Computed values

| formula | system | theory | remark | C–H bond length [angstrom] | C–C bond length [angstrom] | C–Al bond length [angstrom] | height relative to the topmost heavy atom of the surface before adsorption [angstrom] |
|---|---|---|---|---|---|---|---|
| α-cristobalite SiO2(101) surface with 4.9 single silanol groups per nm² | C atom (in C2H6AlO; bonded to 2 H, C and Al) of the adsorbed product of the step O-AlEt2* + H2O → O-AlEt(OH)* + C2H6 (earlier: AlEt3 monomer binds at O-H and loses Et as C2H6), adsorption density 0.61 nm⁻² | r2SCAN+rVV10 | the product may have lower forms | 1.10 | 1.54 | 1.95 | 2.2 |